DFT results

rev-vdW-DF2 run on the reaction Ta(CH3OH)(CH3O)3(NH2)* → Ta(CH3O)3(NH2)* + CH3OH* on N-terminated ε-TaN(10-11) (remark: this method puts whole depositions too far uphill) finished: energy of reaction with all species adsorbed separately = -0.86 eV
r²SCAN run on amorphous gallium-zinc oxide (5:1 Ga:Zn), O atom (bonded to 2 Ga and 1 Zn; 3.04 Å from the defect) at an O vacancy holding two H (charge +2; as one H on metal and a hydroxyl; the missing O was bonded to 3 Ga; nearest metals Ga at 1.8 Å, Ga at 2.0 Å, Ga at 2.2 Å, Ga at 3.1 Å and Zn at 3.6 Å) (remark: not checked against measurements; a learned potential made the glass; without the cell's charged background, about 0.2 eV higher per unit of positive charge; with the core hole its sign may differ) finished: initial-state O 1s core-level binding energy shift relative to the O average in the defect-free film = -0.08 eV, O 1s binding energy shift in the initial-state approximation, relative to the same atom without the defect = 0.33 eV